Computed values

* reaction Co(iPr-dad)2* → Co(CH3CH(CH3)NCHCNCH(CH3)CH3)(iPr-dad)* + H* on Co/Si-terminated CoSi(100) precovered with 10.2 H per nm², 1.56 nm² cell, iPr-dad: 1,4-diisopropyl-1,4-diazabutadiene: harmonic transition-state theory on RPBE//rev-vdW-DF2 (remark: may be too fast, as any rise to the separated fragments isn't counted; the reactant is unbound in this method, so this means little) log10(k_f/s⁻¹) at 200 °C -10.7, log10(k_f/s⁻¹) at 300 °C -6.7, log10(k_f/s⁻¹) at 400 °C -3.8
* reaction SiClN(C(CH3)(NCH3))(CH3)* → Me-amd* + SiCl* on Sc/Si-terminated ScSi(010) (axes c < a < b), Me-amd: N,N'-dimethylacetamidinate: harmonic transition-state theory on r2SCAN+rVV10//rev-vdW-DF2 (remark: the same calculation in rev-vdW-DF2 missed its lab check on barriers; the barrier may be far too high, as the path may not begin at the reactant's lowest pose) log10(k_f/s⁻¹) at 200 °C 6.6, log10(k_f/s⁻¹) at 300 °C 7.8
* the reaction CH3CH(CH3)OH* → CH3CH(CH3)O* + H* on Ru(0001) precovered with 1.9 (MeCp) per nm², 1.59 nm² cell: harmonic transition-state theory on RPBE//rev-vdW-DF2 (remark: may be too fast, as any rise to the separated fragments isn't counted; the reactant is unbound in this method, so this means little) log10(k_f/s⁻¹) at 200 °C 7.1, log10(k_f/s⁻¹) at 300 °C 8.1, log10(k_f/s⁻¹) at 400 °C 8.8
* dissociation of adsorbed SiH3N(CH3)2 into adsorbed SiH2N(CH3)2 and H on PF3-precovered Ni/Si-terminated NiSi(111) (2.6 PF3/nm²), cell cross-section 1.16 nm^2: harmonic transition-state theory on RPBE//rev-vdW-DF2 (remark: the layer rearranges into a higher form than its reference, and a lower one may exist; an adsorbed state may be short-lived; the saddle has no imaginary mode on a rigid slab; may be too fast, as any rise to the separated fragments isn't counted; the reactant is unbound in this method, so this means little) log10(k_f/s⁻¹) at 200 °C 6.2, log10(k_f/s⁻¹) at 300 °C 7.3, log10(k_f/s⁻¹) at 400 °C 8.1
* HCOOH(ads) → HCO(ads) + OH(ads) on EtCp-precovered Ir(111) (1.2 (EtCp) per nm²), cell cross-section 1.61 nm^2: harmonic transition-state theory on rev-vdW-DF2 (remark: this method missed its lab check on clean surfaces' barriers) log10(k_f/s⁻¹) at 200 °C 8.9, log10(k_f/s⁻¹) at 300 °C 9.3, log10(k_f/s⁻¹) at 400 °C 9.7, log10(k_rev/s⁻¹) at 300 °C, per site at unit coverages 9.3
* the reaction MoO2F2* → MoO2F* + F* on Mo(110) precovered with 7.1 CH3 per nm², 1.12 nm² cell: harmonic transition-state theory on r2SCAN+rVV10//rev-vdW-DF2 (remark: the same calculation in rev-vdW-DF2 missed its lab check on clean surfaces' barriers; the barrier may be too high, as the path starts above the reactants' lowest state; the saddle has no imaginary mode on a rigid slab; may be too fast, as any rise to the separated fragments isn't counted) log10(k_f/s⁻¹) at 200 °C 3.4, log10(k_f/s⁻¹) at 300 °C 5.1, log10(k_f/s⁻¹) at 400 °C 6.3, log10 of the reactive sticking coefficient at 300 °C, neglecting site blocking by the layer 0.0
* reaction between surface-bound AlF and H that leaves Al and HF adsorbed on a NiAl(100) surface terminated by aluminum: harmonic transition-state theory on rev-vdW-DF2 (remark: this method missed its lab check on barriers; freeing the products takes more than this barrier; a much lower path may exist; probably too high; only an estimate, as no saddle converged; a reactant or product has no intact minimum) log10(k_f/s⁻¹) at 200 °C, per site at unit coverages -8.5, log10(k_f/s⁻¹) at 300 °C, per site at unit coverages -4.7, log10(k_f/s⁻¹) at 400 °C, per site at unit coverages -2.0
* cleavage of AlHI2* into AlHI* + I* on a D0₂₃ ZrAl3(110) slab terminated by Al: harmonic transition-state theory on RPBE//rev-vdW-DF2 log10(k_f/s⁻¹) at 200 °C 10.7, log10(k_f/s⁻¹) at 300 °C 11.0, log10(k_f/s⁻¹) at 400 °C 11.2, log10(k_rev/s⁻¹) at 300 °C, per site at unit coverages 11.0, log10 of the reactive sticking probability at 300 °C 0.0
* the reaction Al(CH3CH(CH2)CH3)(EtCp)* → Al(EtCp)* + CH3CH(CH2)CH3* on Al/Ir-terminated IrAl(110): harmonic transition-state theory on RPBE//rev-vdW-DF2 (remark: an adsorbate's ring lies on the surface, and has nearly left its metal; a much lower path may exist) log10(k_f/s⁻¹) at 200 °C -0.9, log10(k_f/s⁻¹) at 300 °C 1.7, log10(k_f/s⁻¹) at 400 °C 3.6
* reaction SiHF* → SiH* + F* on Si-terminated ZrSi2(021) (axes c < a < b): harmonic transition-state theory on RPBE//rev-vdW-DF2 (remark: the barrier may be too low, as DFT didn't follow the whole path) log10(k_f/s⁻¹) at 200 °C 5.9, log10(k_f/s⁻¹) at 300 °C 7.0, log10(k_f/s⁻¹) at 400 °C 7.8, log10(k_rev/s⁻¹) at 300 °C, per site at unit coverages 5.2
* reaction Ni(cyclo[CCHCHCHCH])(CH2CHCH2)* → Ni(CH2CHCH2)* + cyclo[CCHCHCHCH]* on Ni-terminated δ-Ni2Si(100) (axes b < a < c): harmonic transition-state theory on optB88-vdW//rev-vdW-DF2 (remark: the same calculation in rev-vdW-DF2 missed its lab check on barriers; an adsorbate's ring lies on the surface, and has nearly left its metal) log10(k_f/s⁻¹) at 200 °C 7.3, log10(k_f/s⁻¹) at 300 °C 8.3, log10(k_f/s⁻¹) at 400 °C 9.0
* surface step SiH4* + Cl* → SiH3* + HCl* on the Si-terminated CoSi2(111) surface carrying 9.9 preadsorbed Cl per nm², cell cross-section 1.12 nm^2: harmonic transition-state theory on optB88-vdW//rev-vdW-DF2 (remark: the same calculation in rev-vdW-DF2 missed its lab check on clean surfaces' barriers; the surface itself rearranges; the layer rearranges into a lower form than its reference; the layer has a lower arrangement that the search missed; the barrier may be too high, as the path starts above the reactants' lowest state; the layer rearranges into a higher form than its reference, and a lower one may exist; may include a further rebuilding of the surface) log10(k_f/s⁻¹) at 200 °C, per site at unit coverages -17.2, log10(k_f/s⁻¹) at 300 °C, per site at unit coverages -12.4, log10(k_f/s⁻¹) at 400 °C, per site at unit coverages -9.1
* Si2Cl6(ad) → 2 SiCl3(ad) on Si-terminated NiSi2(111), precovered with 15.6 Ni per nm², cell cross-section 1.15 nm^2: harmonic transition-state theory on rev-vdW-DF2 (remark: this method missed its lab check on clean surfaces' barriers; only an estimate, as no saddle converged; further bonds break past the saddle) log10(k_f/s⁻¹) at 200 °C 10.0, log10(k_f/s⁻¹) at 300 °C 10.4, log10(k_f/s⁻¹) at 400 °C 10.7, log10(k_rev/s⁻¹) at 300 °C, per site at unit coverages -10.8, log10 of the reactive sticking probability at 300 °C 0.0
* CH2NH2* → CH2NH* + H* on Si/Ti-terminated Ti5Si3(0001): harmonic transition-state theory on r2SCAN+rVV10//rev-vdW-DF2 (remark: the same calculation in rev-vdW-DF2 missed its lab check on barriers; run without spin, with rev-vdW-DF2's change with spin added; the program warned about an electronic state) log10(k_f/s⁻¹) at 200 °C 1.3, log10(k_f/s⁻¹) at 300 °C 3.4, log10(k_f/s⁻¹) at 400 °C 4.9, log10(k_rev/s⁻¹) at 300 °C, per site at unit coverages -6.2
* CH2CC* → CHCC* + H* on Hf/N-terminated HfN(100): harmonic transition-state theory on r2SCAN+rVV10//rev-vdW-DF2 (remark: the same calculation in rev-vdW-DF2 missed its lab check on barriers) log10(k_f/s⁻¹) at 200 °C 1.1, log10(k_f/s⁻¹) at 300 °C 3.2, log10(k_f/s⁻¹) at 400 °C 4.7, log10(k_rev/s⁻¹) at 300 °C, per site at unit coverages 3.4
* reaction Al(CH3CH(CH2)CH3)(dmap)* → Al(dmap)* + CH3CH(CH2)CH3* on Al-terminated Ni2Al3(10-11), dmap: 1-dimethylamino-2-propoxide: harmonic transition-state theory on rev-vdW-DF2 (remark: this method missed its lab check on barriers) log10(k_f/s⁻¹) at 200 °C 1.9, log10(k_f/s⁻¹) at 300 °C 3.8, log10(k_f/s⁻¹) at 400 °C 5.1, log10(k_rev/s⁻¹) at 300 °C, per site at unit coverages 2.8